Simulation summary

compound, space group, case, functional, remark, result
Mo₃GeSi₅, #107, -, SevenNet-l3i5 (machine-learned potential), without LO-TO splitting, highest zone-center phonon 472 cm⁻¹
PtNi₂IrSc₂, #12, -, BEEF-vdW, -, density of states within about 0.4 eV of the Fermi level 0.884 states/eV per atom
SnMg₂SiAs₄, #82, -2% biaxial strain parallel to (100), HSE06 hybrid DFT, -, onset of strong absorption (10 per μm) 2.687 eV; reflectance at 589 nm 29.45 %; refractive index at 589 nm 3.372; extinction coefficient at 589 nm 0.063; refractive index at 193 nm 1.794; extinction coefficient at 193 nm 2.385
BeCu2SiS4, Aem2, -, r2SCAN+D3(BJ), -, energy relative to the I-42m order -19.18 meV/atom